Si44N62H26 model of a-SiN:H with 20% hydrogen content, reaction Si-H + NH3 → Si-NH2 + H2 of one molecule with one Si-H bond, at one 1.46 Å bond picked as typical, with the attacked Si bonded to 1 H and 3 N, and the leaving H to 1 Si by rev-vdW-DF2 on r2SCAN+rVV10 geometries (remark: barely checked against measurements; the glass is a bond-switching model; probably about 0.2 eV too low, to judge by coupled cluster on molecules) → saddle-point energy (isolated molecule + pristine glass taken as zero) 1.84 eV, reaction barrier measured from the molecule's most stable state beside the bond 2.57 eV